Computed values

crystal	space group	case	functional	remark	result
hexagonal GaN	-	F dopant on a N site paired with a Sc dopant on a Ga site, net spin 1 μB at charge +1 and 0 μB at charge 0	DD-r²SCAN	one charge is never the lowest (negative U); it has rearranged away from the named sites; such values missed their lab check	0 K emission peak width (FWHM) for capture of a VBM hole by the 0 charge state 0.46 eV
HfZrO4	P21	Pb on Hf's site, an ordered alloy	DD-RSH-CAM	spin-orbit coupling matters here, and is left out	(0/−2) transition level above the valence band 3.71 eV; (0/−2) transition level below the conduction band 3.01 eV
amorphous 5:1:3 indium-gallium-zinc oxide	-	O vacancy holding one H (charge 0; as H on metal; the missing O was bonded to 1 Ga and 2 Zn; nearest metals Zn at 1.6 Å, Zn at 2.0 Å, Ga at 2.3 Å, In at 3.1 Å and Ga at 3.4 Å)	HSE06 on r²SCAN geometries	not checked against measurements; a learned potential made the glass; it may ionize in a larger cell; this form is never the stable one in HSE06	RMS field spread σ_B of the whole In, Ga and H EPR hyperfine pattern about its center of gravity 70.2 mT; RMS field spread σ_B of the whole In, Ga and H EPR hyperfine pattern about its center of gravity (largest single-nucleus contribution excluded) 48.1 mT; spin-density participation ratio normalised to a cell of about 170 atoms 0.053
amorphous 10:1:1 indium-gallium-zinc oxide	-	In atom (bonded to 6 O; 3.75 Å from the defect) at interstitial H (charge +1; as a hydroxyl; nearest metals In at 2.8 Å, Zn at 2.8 Å, In at 2.9 Å, Ga at 3.4 Å and In at 3.7 Å)	r2SCAN	not checked against measurements; a learned potential made the glass; includes a lasting rearrangement of the glass; without the cell's charged background, about 0.2 eV higher per unit of positive charge; with the core hole its sign may differ	initial-state In 1s core-level shift (CLS) from the mean In binding energy in the defect-free film 0.06 eV; In 1s binding energy shift in the initial-state approximation, relative to the same atom without the defect -0.10 eV
α-cristobalite SiO2(101) surface with 4.9 single silanol groups per nm²	-	band of the O-H stretch of hydrogen-bonded OH bonded to Si (the highest in wavenumber of 4 such; one mode per cell) at the reacting site before the step Si-O-H* + HfCl4 → Si-O-HfCl3* + HCl (earlier: SiCl4 binds at O-H and loses Cl as HCl, then H2O replaces the grafted group's Cl with OH, releasing HCl (three times)), 1.6 nm² cell	r²SCAN+rVV10	such values missed their lab check in r2SCAN+rVV10; rough for a hydrogen-bonded group	anharmonic wavenumber estimated from a Morse potential 3450 cm-1
amorphous Ga-Zn oxide (Ga:Zn = 2:1)	-	Zn atom (bonded to 5 O; 2.48 Å from the defect) at interstitial H (charge -1; as H on metal; nearest metals Ga at 1.6 Å, Zn at 2.5 Å, Zn at 3.0 Å, Zn at 3.1 Å and Zn at 3.2 Å)	r2SCAN	such values missed their lab check; a learned potential made the glass; usually not the lowest form at this charge	nuclear quadrupole coupling constant C_Q of ⁶⁷Zn 27.1 MHz; EFG asymmetry parameter η 0.42
O interstitial near the GeO2–Ge(001) interface	-	1.2 Å into the Ge from interface 1, bonded to 2 Ge at charge 0, bonded to 2 Ge at charge -2	HSE06	one site in one model; one charge is only metastable; its rebonding leaves an atom further out short of a bond; not converged with the cell's size; its depth differs with its charge; this method missed its lab check	(0/-1) charge transition level above the Ge VBM 1.60 eV; E_c − E(0/-1), Ge -0.93 eV; trap energy E_T − E_V for the 0/-1 transition, with respect to the a-GeO2 valence band 5.15 eV; trap level (0/-1) below E_C of a-GeO2 0.04 eV; (0/-2) charge transition level above the Ge VBM 1.05 eV; E_c − E(0/-2), Ge -0.38 eV
diamond-cubic Ge	-	C at a substitutional site paired with Sb at a substitutional site, at the measured lattice, charge +1, C3v symmetry, local vibrational mode: the highest of 2, 2-fold degenerate	RPBE	-	harmonic vibrational frequency (64-site supercell, single k-point) 529 cm-1
amorphous phase of InGaZnO4 (270 K/ps quench)	-	O atom (bonded to 1 In, 1 Ga and 1 Zn; 3.87 Å from the defect) at interstitial H (charge -1; as a hydroxyl; nearest metals Zn at 2.3 Å, Zn at 2.4 Å, In at 3.0 Å, Ga at 3.0 Å and In at 3.0 Å)	LAK on r²SCAN geometries	such values missed their lab check; a learned potential made the glass; metals trap two of the electrons, and in HSE06 such forms are almost never as stable as charge +1	oxygen-17 quadrupolar coupling C_Q 3.65 MHz
amorphous 3:1:1 indium-gallium-zinc oxide	-	O atom (neighbours In at 2.11 Å (which has 5 O), In at 2.13 Å (6 O), In at 2.24 Å (5 O), In at 2.45 Å (7 O); 2.63 Å from the defect) at interstitial H (charge -1; as H on metal; nearest metals Zn at 1.6 Å, In at 2.0 Å, In at 2.7 Å, Ga at 3.1 Å and In at 3.4 Å)	HSE06 ΔSCF on r²SCAN geometries	not checked against measurements; a learned potential made the glass; usually not the lowest form at this charge; without the cell's charged background, about 0.2 eV higher per unit of positive charge	O 1s chemical shift in binding energy, referenced to the average of all O sites in the defect-free film -0.40 eV
the gas-phase dissociation BF3(thf) → BF2(thf) + F	-	thf: tetrahydrofuran	CCSD(T)//ωB97X-D3(BJ)	not checked against measurements	bond dissociation energy D_0 7.49 eV
gas-phase silylation reaction MoOF4 + SiH2Cl2 → MoO(SiHCl2)F3 + HF	-	-	CCSD(T)//ωB97X-D3(BJ)	not checked against measurements	molar reaction enthalpy Δ_rH at T = 298 K 86.3 kJ mol⁻¹
wurtzite AlN	No. 186	Sn dopant on an Al site, charge 0, spin 1/2, about Cs symmetry, nucleus: N with 3 Al at 1.89 to 1.91 Å and 1 Sn at 2.10 Å, 2.1 Å from the atom with the most spin	DD-PBE0 on HSE06 geometries	this charge is never the stable one	a_iso(¹⁴N) 11.7 MHz; ¹⁴N dipolar HFCC A_dip (A∥ = A_iso + 2A_dip) 0.75 MHz; ¹⁴N nuclear quadrupole coupling constant 1.47 MHz; spin density integrated over the atom's Voronoi cell 0.013 electrons
amorphous ternary oxide containing gallium and zinc in a mole ratio of 1 to 1	-	O atom (bonded to 2 Ga and 1 Zn; 3.69 Å from the defect) at interstitial H (charge -1; as H on metal; nearest metals Zn at 1.7 Å, Zn at 1.8 Å, Zn at 2.3 Å, Zn at 2.4 Å and Zn at 2.7 Å)	r2SCAN	such values missed their lab check; a learned potential made the glass; usually not the lowest form at this charge; includes a lasting rearrangement of the glass	oxygen-17 quadrupolar coupling C_Q 5.41 MHz; EFG asymmetry parameter η 0.59
fifth transition state in the aqueous cleavage of the Si-N bond of SiF3-N(SiH3)2 (a cluster model of silicon nitride) by acetic acid	-	3 further explicit waters, etchant at 1 mol/L, associative path; at this point: Si-N breaks and H transfer	ωB97M-V/SMD//B3LYP-D4	-	Si–N(leaving group) Wiberg bond index 0.04; partial charge on the central Si from IAO population analysis 2.02 e; leaving N atom charge (IAO) -1.17 e
amorphous In-Ga-Zn oxide (In:Ga:Zn = 1:4:1)	-	O atom (bonded to 1 In and 3 Ga; 2.83 Å from the defect) at interstitial H (charge -1; as H on metal; nearest metals Ga at 1.7 Å, Zn at 1.8 Å, Ga at 2.8 Å, Ga at 3.0 Å and Ga at 3.1 Å)	LAK on r²SCAN geometries	such values missed their lab check; a learned potential made the glass; usually not the lowest form at this charge	oxygen-17 quadrupolar coupling C_Q 2.21 MHz